Calculated properties

crystal & space group & case & theory & net μ_spin per cell [μB] & max. atomic spin moment ms [μB] \\
\hline
tetragonal FePt2Ni & P4/mmm & In(Fe) defect, substitution level 1/8 & HSE06 & 39.27 & 3.746 \\